First-principles data

Q: What does rev-vdW-DF2 give for the barrier-top configuration for Cl diffusion into tetragonal MoSi<sub>2</sub>(112) (Si-terminated) (Cl coverage 1.2 atoms/nm², between the most stable subsurface sites at depths of up to 2.15 Å and 2.15–4.3 Å) (remark: the saddle leads to a state with a displaced host atom)?
A: The Cl z-coordinate relative to the top atoms of the clean slab (positive towards vacuum) is -4.05 Å, the Cl–Si nearest-neighbour distance is 2.27 Å and the Bader charge on Cl is -0.94 e.